{"formula": "gas-phase dissociation P(OH)(OiPr)2 → P(OiPr)2 + OH", "xc": "PBE0-D3(BJ)//ωB97X-D3(BJ)", "remark": "not checked against measurements", "bond dissociation energy D_0 [eV]": 4.29}
{"formula": "lone Ga atom adsorbed on H-covered Si(100)-2×1 (two H per dimer, one on each Si atom)", "xc": "r2SCAN+rVV10", "dTS(ad–H), shortest, lowest-barrier hop [angstrom]": 2.63, "zTS − z_top(clean) for the lowest-barrier hop [angstrom]": -1.10, "Bader charge at the saddle point for the most favorable hop [e]": 0.31, "absolute Hirshfeld spin moment of the adatom at the saddle point of the easiest hop [Bohr magnetons]": 0.26}
{"formula": "the reaction SiH2I2* → SiH2I* + I* on Si-terminated NbSi2(10-12) precovered with 16.3 F per nm²", "case": "1.53 nm² cell", "xc": "rev-vdW-DF2", "remark": "this method missed its lab check on clean surfaces' barriers; the surface itself rearranges; the layer rearranges into a higher form than its reference, and a lower one may exist; an adsorbed state may be short-lived; the layer has a lower arrangement that the search missed; may include a further rebuilding of the surface; only an estimate, as no saddle converged", "activation energy of the reverse reaction from the separately adsorbed products [eV]": 1.36}
{"formula": "SiO2 on polar 4H-SiC surfaces", "case": "Si atom (bonded to 3 O at 1.58 to 1.59 Å and 1 F at 1.69 Å; bonded to the added F; 2.6 Å into the amorphous SiO2 from the interface at the Si face (0001) of 4H-SiC) at an O vacancy with added F (charge +1; 0.9 Å into the amorphous SiO2 from the interface at the Si face (0001) of 4H-SiC) in a stack", "xc": "HSE", "remark": "one small model of the interface", "ground-state intrinsic atomic orbital (IAO) charge on the silicon atom [e]": 1.88}
{"formula": "ligand-exchange pathway from MoO2Cl2 + SiF4 to MoO2ClF + SiClF3 in the gas phase", "xc": "PW6B95-D3(BJ)//ωB97X-D3(BJ)", "remark": "not checked against measurements", "ΔHr(T = 298 K) [kJ/mol]": 58.6}
{"formula": "unsaturated As bond with As, Ga and In back-bonds, one each, near the interface of Al2O3 on As-terminated In0.5Ga0.5As(001)", "case": "1.4 Å into the In0.5Ga0.5As from interface 2, the lower As-terminated (001) face of In0.5Ga0.5As against Al2O3, total charge 0, reaction: As-H + H′2 → As-H′ + HH′", "xc": "HSE", "remark": "one path at one site in one model; an end point may not be fully relaxed; the path dips below its start; not checked against measurements", "energy difference between final and initial states, E_f − Ei [eV]": 0.00}
{"formula": "hexagonal La2O3", "sg": "P-3m1", "case": "Al on La's site next to N on O's site, charge +2, at a 4-fold site of O, C1 symmetry, local vibrational mode: the 5th highest of 5, shared by the defect's Al and N", "xc": "r²SCAN", "kinetic energy distribution (KED) fraction for the N atom in the defect": 0.56, "kinetic energy distribution (KED) fraction for the Al atom in the defect": 0.22, "fractional contribution to the mode's kinetic energy from the larger contributor of 2 oxygen atoms 1.78 Å from the defect's aluminum": 0.09, "fraction of the mode's kinetic energy on one O atom 1.38 Å from the defect N atom": 0.04, "mode kinetic energy fraction on O at 1.78 Å from the defect Al atom (lower value of 2 such neighbors)": 0.02, "vibration angle of the defect's N atom with respect to the c-axis [degrees]": 74}
{"formula": "the gas-phase dissociative ionization e⁻ + SiCl3(hmds) → SiCl3 + hmds⁺ (rearranged) + 2 e⁻", "case": "hmds: bis(trimethylsilyl)amido", "xc": "ωB97M-V//ωB97X-D3(BJ)", "remark": "not checked against measurements", "thermochemical threshold at 0 K [eV]": 10.48}
{"formula": "the aqueous cleavage of the B-O bond of B(OH)2-OSi(OH)3 (a cluster model of borosilicate glass) by HF2⁻ with NH4⁺", "case": "3 further explicit waters, etchant at 1 mol/L, its parts already together, associative path", "xc": "r2SCAN-D4/SMD//B3LYP-D4", "remark": "this method missed its lab check", "G(first intermediate, adduct) − G(separated reactants) at 25 °C [kJ/mol]": 4.3}
{"formula": "reactant complex of the gas-phase abstraction Rh(EtCp)(cod) + CH3 → Rh(cyclo[C(CHCH3)CHCHCHCH])(cod) + CH4", "case": "doublet; cod: 1,5-cyclooctadiene", "xc": "ωB97X-D3(BJ)", "distance between the C and H atoms whose bond is broken in the reaction [angstrom]": 1.10, "MBO(C–H) for the bond broken during the reaction": 0.93, "carbon–hydrogen distance for the bond that the reaction forms [angstrom]": 2.98, "Mayer bond order of the new C–H bond made by the reaction": 0.00}
{"formula": "NiF2(110) slab", "case": "reaction NiBr2* → Ni vacancy + NiBr2(g) at a top Ni atom (originally bonded to 5 F), simulation cell with a 1.20 nm² cross-section parallel to the surface", "xc": "rev-vdW-DF2//r2SCAN+rVV10", "remark": "not checked against measurements; its electronic state is in doubt", "desorption energy of the volatile etch product [eV]": 3.45}
{"formula": "titanium (Ti)", "sg": "No. 194", "case": "suspended (0001)-oriented film, 0.93 nm in thickness,, 4-layer slab at 300 K, current in the [1-100] direction", "xc": "RPBE on rescaled r2SCAN geometries", "remark": "not checked against measurements; the relaxation wasn't fully converged; functionals differ widely on its moments", "ballistic-limit G/W (chemical potential shift Δμ = -0.2 eV) [G₀/nm]": 6.44, "ballistic-limit G/W (chemical potential shift Δμ = -0.1 eV) [G₀/nm]": 6.73, "ballistic-limit G/W (chemical potential shift Δμ = +0.1 eV) [G₀/nm]": 11.4, "ballistic-limit G/W (chemical potential shift Δμ = +0.2 eV) [G₀/nm]": 11.8}